Computed values

Q: What does r2SCAN+rVV10 give for a surface N atom (bonded to 5 Ti, and to Si of the adsorbate; 0.1 Å above the adsorbate-free surface's top heavy atom) beside intact adsorbed SiF2 on TiN(100) (clean surface) (coverage 0.86 per nm²)?
A: The minimum N–Ti bond length is 2.17 Å, the longest N–Ti bond length is 2.23 Å and the bond length between surface N and adsorbate Si is 1.80 Å.

Q: What does RPBE//rev-vdW-DF2 give for adsorbed SiH3N(CH3)2 → adsorbed SiH2N(CH3)2 + adsorbed H on Co/Si-terminated CoSi(100) bearing 3.2 Me-amd ligands per nm² (1.56 nm² cell, Me-amd: N,N'-dimethylacetamidinate) (remark: the layer has a lower arrangement that the search missed; the clean surface's cell may differ in width)?
A: The ETS(covered) − ETS(clean), both relative to the gas phase is 2.31 eV.

Q: What does HSE06-D3(BJ)//r2SCAN+rVV10 give for the reaction Pd* + 2 Cl* + 2 H2O(g) → Pd vacancy + Pd(OH)2(g) + 2 HCl(g) at a top Pd atom (originally bonded to 4 Cl) on α-phase PdCl2(110) (1.55 nm² cell) (remark: r2SCAN+rVV10 missed its lab check on which materials etch)?
A: The energy change of the overall reaction per etched atom is 7.39 eV.

Q: What does r2SCAN on HSE06 geometries give for Ga on Si's site next to interstitial Na in α-quartz SiO2 [P3221] (charge +1, spin 1/2, about C1 symmetry, nucleus: O with 1 Si at 1.60 Å and 1 Ga at 1.78 Å, 2.73 Å from the atom with the most spin) (remark: HSE06, which gave the structure, may spread the hole too far)?
A: The eQV_zz/h at the ¹⁷O nucleus is -4.31 MHz and the integrated spin magnetization in the atom's Voronoi volume is 0.128 electrons.

Q: What does r²SCAN give for a Zn atom (bonded to 3 O; to 4 O without the defect; 2.41 Å from the defect) at an O vacancy holding one H (charge +1; as H on metal; the missing O was bonded to 2 Ga and 2 Zn; nearest metals Ga at 1.8 Å, Ga at 2.1 Å, Zn at 2.4 Å, Zn at 2.4 Å and Zn at 3.5 Å) in amorphous GaZnO_x (Ga/Zn = 1/1) (remark: such values missed their lab check; a learned potential made the glass)?
A: The QCC C_Q for Zn-67 is 53.5 MHz and the quadrupolar asymmetry is 0.55.

Q: What does harmonic transition-state theory on optB88-vdW//rev-vdW-DF2 give for the reaction Ti(N(CH3)2)2Cl2* → Ti(N(CH3)2)Cl2* + N(CH3)2* on Al-terminated γ-TiAl(110) precovered with 6.6 H per nm² (1.37 nm² cell) (remark: the same calculation in rev-vdW-DF2 missed its lab check on clean surfaces' barriers; the layer rearranges into a lower form than its reference; counts from the reactant's rearranged layer; may be too fast, as any rise to the separated fragments isn't counted)?
A: The log10 of the forward rate coefficient in s⁻¹ at 200 °C is 5.3, the log10 of the forward rate coefficient in s⁻¹ at 300 °C is 6.8 and the log10 of the forward rate coefficient in s⁻¹ at 400 °C is 7.8.

Q: What does HSE06 give for a missing arsenic atom near the interface of In0.5Al0.5As coherently grown on In0.5Ga0.5As(001) (3.7 Å into the In0.5Ga0.5As from interface 1, at a site bonded to 2 Ga + 2 In) (remark: one site in one model; one charge is only metastable; not converged with the cell's size; this method missed its lab check; includes rebonding)?
A: The vertical charge transition level above the In0.5Ga0.5As VBM (charge -1 → -2) is 1.59 eV, the ionic relaxation energy in charge state -2 after a vertical transition from charge state -1 is 0.41 eV, the vertical charge transition level above the In0.5Ga0.5As VBM (charge -2 → -1) is 0.68 eV, the ionic relaxation energy in charge state -1 after a vertical transition from charge state -2 is 0.50 eV and the mass-weighted displacement ΔQ between charge states -1 and -2 is 9.1 amu^½ Å.

Q: What does r²SCAN give for the O atom (of those within 4 Å) whose 1s level changes most at an O vacancy (charge +2) in a-InGaZnO4 obtained at a quenching rate of 3 K ps⁻¹ (remark: such values missed their lab check; a learned potential made the glass; some sites aren't minima in HSE06; some sites include a lasting rearrangement of the glass)?
A: The absolute value of C_Q(¹⁷O), averaged over 38 sites is 3.80 MHz, the smallest absolute ¹⁷O quadrupole coupling constant C_Q among 38 sites is 1.49 MHz, the highest absolute value of C_Q(¹⁷O) across 38 sites is 6.91 MHz, the ¹⁷O C_Q magnitude std. dev. (1σ, 38 sites) is 1.39 MHz, the mean absolute ¹⁷O NQCC (C_Q) for the 4 sites with a first coordination shell of 2 In and 2 Ga is 2.51 MHz and the site-averaged ¹⁷O quadrupolar coupling magnitude abs(C_Q) over 5 sites bonded to 2 In, 1 Ga and 1 Zn is 2.83 MHz.

Q: What does HSE06 on r2SCAN geometries give for a Zn atom (bonded to 4 O; 3.87 Å from the defect) at an O vacancy (charge +2; the missing O was bonded to 1 Ga and 2 Zn; nearest metals Zn at 1.8 Å, Ga at 1.9 Å, Zn at 2.2 Å, Ga at 3.1 Å and Zn at 3.4 Å) in amorphous GaZnO_x (Ga/Zn = 1/2) (remark: such values missed their lab check; a learned potential made the glass; includes a lasting rearrangement of the glass)?
A: The QCC C_Q for Zn-67 is 20.9 MHz.

Task: estimate the harmonic transition-state theory on optB88-vdW//rev-vdW-DF2 result for the reaction RuO4* → RuO3* + O* on Ru/Si-terminated CsCl-type RuSi(110) precovered with 12.3 O per nm² (0.97 nm² cell) (remark: the same calculation in rev-vdW-DF2 missed its lab check on clean surfaces' barriers; the surface itself rearranges; the layer rearranges into a higher form than its reference, and a lower one may exist; an adsorbed state may be short-lived; the layer has a lower arrangement that the search missed; the barrier may be too high, as the path starts above the reactants' lowest state; the search may have missed a lower arrangement of the layer; may include a further rebuilding of the surface; an earlier saddle may be higher; may be too fast, as any rise to the separated fragments isn't counted).
Answer: log10 of the forward rate coefficient in s⁻¹ at 200 °C 6.0, log10 of the forward rate coefficient in s⁻¹ at 300 °C 7.2 and log10 of the forward rate coefficient in s⁻¹ at 400 °C 8.0

Q: What does PBEsol give for the band of the rock of CH3 bonded to N (mixed with the antisymmetric deformation of CH3 bonded to N; the highest in wavenumber of 3 such; one mode per cell) at the reacting site after the step N-H* + Mo(NtBu)2(NMe2)2 → N-Mo(NtBu)2(NMe2)* + HNMe2 on β-Si3N4(0001) with surface densities of 6.0 nm⁻² for NH2 and 6.0 nm⁻² for NH (1.5 nm² cell) (remark: such values missed their lab check in r2SCAN+rVV10; the product may have lower forms)?
A: The harmonic vibrational frequency is 1224 cm^-1.

Q: What does BEEF-vdW on rev-vdW-DF2 geometries give for an ordered monolayer of the thiol C12H26S (R-SH → RS* + ½ H2, R = dodecyl) on bare θ-TaN(0001), ending in Ta (4.48 molecules per nm², 1 per cell) (remark: not checked against measurements)?
A: The work function of the bare surface is 5.26 eV.

Q: What does HISS give for a N_O center in theta-Al2O3 (on the O site with 3 Al neighbours at a mean 1.83 Å, net spin 1 μB at charge +2 and 0 μB at charge +1, in a metastable form at charge +1)?
A: The mass-weighted displacement ΔQ between charge states +2 and +1 is 2.84 amu^½ Å and the maximum ionic displacement between the +2 and +1 charge states is 0.40 Å.

Task: estimate the RPBE ΔSCF on r2SCAN+rVV10 geometries result for a surface Co atom (bonded to H and 9 Co; level with the adsorbate-free surface's top heavy atom; one of 3 alike) beside the adsorbed product of the step SiHMe3 → SiMe3* + H* on clean Co(0001) (coverage 1.19 per nm²) (remark: its lab check passed, but had no case like this; its calibration, in a metal, may not carry over; the product may have lower forms; about the mean of a spin-split line).
Answer: EB(Co 2p3/2) (EF = 0, calibrated to one experimental line) 778.18 eV

Task: estimate the r2SCAN with a full core hole result for an O atom (neighbours Zn at 2.07 Å (which has 4 O), In at 2.11 Å (4 O), In at 2.12 Å (4 O), Zn at 2.23 Å (4 O); 2.32 Å from the defect) at an O vacancy (charge +2; the missing O was bonded to 3 In and 1 Zn; nearest metals In at 2.3 Å, In at 2.4 Å, In at 2.7 Å, Zn at 2.8 Å and Zn at 3.2 Å) in amorphous InZnO_x (In/Zn = 1/5) (remark: such values missed their lab check; a learned potential made the glass).
Answer: O K-edge XAS onset shift vs. the same atom in the defect-free structure -0.35 eV and change in oxygen K-edge X-ray absorption centroid energy from that of the same atom without the defect -0.52 eV

Q: What does r2SCAN+rVV10 on r2SCAN geometries give for mode I cleavage on (101) in monoclinic Ga2O3 [No. 12] (β-gallia-type structure, axes b < c < a, β = 104°, a corrugated cut whose sides interlock by 1.27 Å, with Ga outermost on both sides) (remark: not checked against measurements; may depend on the slab's thickness; the clean faces are a reconstruction, which may need heat to form)?
A: The relaxed cleavage energy (sum over both faces, 1×1 cell) is 3.53 J/m2.

Task: estimate the RPBE//rev-vdW-DF2 result for the surface reaction SiHCl3* → SiHCl2* + Cl* over Si-terminated CoSi2(111) with a preadsorbed ethylcyclopentadienyl density of 3.4 per nm² (1.49 nm² cell) (remark: the layer has a lower arrangement that the search missed; the barrier may be too high, as the path starts above the reactants' lowest state; the barrier may be too low, as DFT didn't follow the whole path; the reactant is unbound in this method, so this means little).
Answer: activation energy from the adsorbed reactant 1.91 eV

Q: What does HSE06 give for V_O near the m-ZrO2(001)/a-SiO2 interface (3.5 Å into the amorphous SiO2 from interface 2, at a site bonded to 2 Si) (remark: one site in one model; a metastable level; a nearby site is lower; a lower state of another sort isn't counted; includes a wider rearrangement of the stack; this method missed its lab check; includes rebonding)?
A: The mass-weighted displacement ΔQ between charge states +2 and +1 is 18.1 amu^½ Å.

Q: What does r2SCAN-D4/SMD//B3LYP-D4 with no outer waters give for the aqueous conversion of [Mg(C10H12N2O8)(H2O)]²⁻ (distorted octahedral, singlet, ligand bound by 2 amine N and 3 carboxyl O) to [Mg(C10H12N2O8)]²⁻ (octahedral, singlet, ligand bound by 2 amine N and 4 carboxyl O) (balanced by liquid water; ligand, in any protonation state: ethylenediaminetetraacetate) (remark: not checked against measurements)?
A: The standard ΔG at 25 °C is -9.0 kJ/mol.

Q: What does HSE06 give for S_Si near the Si3N4/Si(001) interface (3.3 Å into the Si from interface 1) (remark: one site in one model; this method missed its lab check)?
A: The (+2/+1) charge transition level above the Si VBM is 0.94 eV and the (+1/0) charge transition level above the Si VBM is 1.00 eV.

Task: estimate the r²SCAN result for an O atom (bonded to 3 In and 1 Ga; 3.54 Å from the defect) at interstitial H (charge +1; as a hydroxyl; nearest metals In at 2.6 Å, In at 2.6 Å, In at 2.6 Å, In at 2.8 Å and In at 3.2 Å) in amorphous InGaO_x (In/Ga = 3/1) (remark: such values missed their lab check; a learned potential made the glass; includes a lasting rearrangement of the glass).
Answer: ¹⁷O quadrupole coupling C_Q (eQV_zz/h) 3.02 MHz and quadrupolar asymmetry 0.43

Task: estimate the HISS result for O interstitial near the amorphous Al2O3/amorphous InGaZnO4 interface (0.5 Å into the amorphous InGaZnO4 from interface 2, bonded to 1 O + 1 Zn at charge +2, bonded to 1 Al + 2 In + 1 Zn at charge -2) (remark: one site in one model; a metastable level in HSE06; the same calculation in HSE06 missed its lab check).
Answer: (+1/0) charge transition level above the VBM of amorphous InGaZnO4 2.18 eV

Q: What does LAK with a full core hole on r2SCAN geometries give for an O atom (neighbours Ga at 1.83 Å (which has 4 O), Ga at 1.88 Å (4 O), Ga at 2.14 Å (5 O)) in amorphous InGaO_x (In/Ga = 1/5) (defect-free, quenched sample 2, 1 eV broadening, energy scale calibrated to ZnO's measured peak) (remark: such values missed their lab check; a learned potential made the glass)?
A: The E_onset (O K-edge, σ = 0.25 Mb) is 532.36 eV, the O K-edge XAS centroid (528–548 eV) is 538.51 eV, the photon energy of the 1st of 2 absorption maxima at the oxygen K edge is 535.0 eV and the O K-edge NEXAFS peak energy (2nd peak out of 2) is 538.9 eV.

Q: What does rev-vdW-DF2 give for the reaction Cu(hfac)(cod)* → Cu(CF3C(O)CC(CF3)O)(cod)* + H* on Al-terminated θ-CuAl2(001) precovered with 21.9 Cu per nm² (1.83 nm² cell, cod: 1,5-cyclooctadiene, hfac: hexafluoroacetylacetonate) (remark: this method missed its lab check on clean surfaces' barriers; the surface itself rearranges; the layer rearranges into a lower form than its reference; an adsorbed state may be short-lived; it may split as it lands; the barrier may be far too high, as the path may not begin at the reactant's lowest pose; counts from the reactant's rearranged layer; the top may be too high, as its layer is in a higher form than the reactant's; the layer is metastable)?
A: The activation energy from the adsorbed reactant is 1.41 eV.